OH⁻/N(CH3)4⁺ etching of the Si-H bond of SiH3-H in water, 3 further explicit waters, etchant at 1 mol/L, its parts already together, associative path by ωB97M-V/SMD//B3LYP-D4 (remark: this method missed its lab check; no saddle was found, so a constrained structure stands in for it) → Gibbs energy at 25 °C of the second transition state, where the silicon–hydrogen bond breaks, referenced to infinitely separated reactants 45.1 kJ mol⁻¹
the aqueous cleavage of the Si-O bond of SiF3-OAl(OH)2(H2O) (a cluster model of a silicate of Al) by HF2⁻, 3 further explicit waters, etchant at 1 mol/L, associative path by r2SCAN-D4/SMD//B3LYP-D4 (remark: this method missed its lab check; in ωB97M-V/SMD it lies below a neighboring minimum, so is no barrier from that side; includes the metal's uptake of water; the metal may hold too few waters; forms with a further bridge, which can be much lower, were left out) → G(TS2, 2 H transfers) − G(separated reactants) at 25 °C -42.2 kJ mol⁻¹
wet-chemical oxidation of the Ge-Ge bond in the germanium model cluster GeH(GeH3)(OH)-GeH3 by aqueous peracetic acid containing HF, 3 further explicit waters, etchant at 1 mol/L, its parts already together, multistep oxidation by ωB97M-V/C-PCM//B3LYP-D4 (remark: this method missed its lab check; probably too high, as this functional overestimates saddles with a long O-O bond) → Gibbs energy of the second transition state relative to the separated reactants, 2 Ge-O bonds form, Ge-Ge breaks and O-O breaks, 25 °C 120.0 kJ mol⁻¹
nucleophilic cleavage of the Si–Br bond in Si(SiH3)3–Br (a cluster model for Si following a halogen etch) by the F⁻ anion in aqueous media, 3 further explicit waters, etchant at 1 mol/L, associative path by ωB97M-V/SMD//B3LYP-D4 (remark: this method missed its lab check; no saddle was found, so a constrained structure stands in for it) → Gibbs energy at 25 °C of the second transition state, where the silicon–bromine bond breaks, referenced to infinitely separated reactants -38.4 kJ mol⁻¹
aqueous cleavage of the Si-O bond of Si(OH)F2-OH by F⁻ with NH4⁺, 3 further explicit waters, etchant at 1 mol/L, its parts already together, associative path by ωB97M-V/C-PCM//B3LYP-D4 (remark: this method missed its lab check; in ωB97M-V/SMD it lies below a neighboring minimum, so is no barrier from that side) → G(TS2, 2 H transfers) − G(separated reactants) at 25 °C 26.4 kJ mol⁻¹
cleavage of the B–O bond in the borosilicate glass model cluster BF2-OSi(OH)3 by aqueous H3PO4, 3 further explicit waters, etchant at 1 mol/L, associative path by ωB97M-V/SMD//B3LYP-D4 (remark: this method missed its lab check; no saddle was found, so a constrained structure stands in for it) → relative Gibbs energy of TS2 (B-O cleavage and H transfer, 25 °C, separated reactants = 0) 44.7 kJ mol⁻¹
splitting of Sc(OH)F(H2O)-OSc(OH)2(H2O) (Sc2O3 model cluster) at the Sc–O bond by H2O2 (its O–O bond remaining unbroken) under aqueous conditions, 3 further explicit waters, etchant at 1 mol/L, a path on which the metal first binds the new group by PBE0-D3(BJ)/SMD//B3LYP-D4 (remark: this method missed its lab check; in ωB97M-V/SMD it lies below a neighboring minimum, so is no barrier from that side; includes the metal's uptake of water; the metal may hold too few waters; forms with a further bridge, which can be much lower, were left out) → Gibbs energy ΔG of transition state 2 (transfer of hydrogen) relative to the infinitely separated reactants at 25 °C -67.8 kJ mol⁻¹
attack of aqueous F⁻, accompanied by NH4⁺, on SiGe (modeled by the SiH3-GeH3 cluster) with rupture of the Si–Ge bond, 3 further explicit waters, etchant at 1 mol/L, its parts already together, associative path by LC-ωPBE-D3(BJ)/SMD//B3LYP-D4 (remark: this method missed its lab check; no saddle was found, so a constrained structure stands in for it) → Gibbs energy at 25 °C of the second transition state, where the silicon–germanium bond breaks, referenced to infinitely separated reactants 86.7 kJ mol⁻¹, free energy of the Si–O bond-forming transition state TS3 relative to the isolated reactants at 25 °C 91.6 kJ mol⁻¹
the aqueous cleavage of the Ga-N bond of Ga(OH)2(H2O)-NHGa(OH)2(H2O) (a cluster model of GaN) by HF with H3O⁺, 3 further explicit waters, etchant at 1 mol/L, its parts already together, a path on which the metal first binds the new group by LC-ωPBE-D3(BJ)/SMD//B3LYP-D4 (remark: this method missed its lab check; no saddle was found, so a constrained structure stands in for it; includes the metal's uptake of water; the metal may hold too few waters; forms with a further bridge, which can be much lower, were left out) → Gibbs energy at 25 °C of the second transition state, where the gallium–nitrogen bond breaks, referenced to infinitely separated reactants 7.2 kJ mol⁻¹
the aqueous cleavage of the Si-O bond of Si(OSiH3)2(SiH3)-OSiH3 (a cluster model of silicon's native oxide) by H3PO4, 3 further explicit waters, etchant at 1 mol/L, associative path by ωB97M-V/SMD//B3LYP-D4 (remark: this method missed its lab check; in ωB97M-V/SMD it lies below a neighboring minimum, so is no barrier from that side) → relative Gibbs energy of TS2 (Si-O cleavage and H transfer, 25 °C, separated reactants = 0) 71.6 kJ mol⁻¹
aqueous-phase Si–N bond cleavage of Si(OSiH3)(NH2)2–NHSiH3 (silicon oxynitride cluster) by HF alongside H3PO4, 3 further explicit waters, etchant at 1 mol/L, its parts already together, associative path by r2SCAN-D4/SMD//B3LYP-D4 (remark: this method missed its lab check; in ωB97M-V/SMD it lies below a neighboring minimum, so is no barrier from that side) → Gibbs energy ΔG of transition state 2 (transfer of hydrogen) relative to the infinitely separated reactants at 25 °C -59.8 kJ mol⁻¹
splitting of the Si–Si bond of the Si model cluster SiH3-SiH3 on reaction with the OH⁻ anion under aqueous conditions, 2 further explicit waters, etchant at 1 mol/L, associative path by ωB97M-V/C-PCM//B3LYP-D4 (remark: this method missed its lab check; in ωB97M-V/SMD it lies below a neighboring minimum, so is no barrier from that side) → Gibbs free energy of TS2 (Si–Si bond cleavage) relative to the separated reactants at 25 °C 14.6 kJ mol⁻¹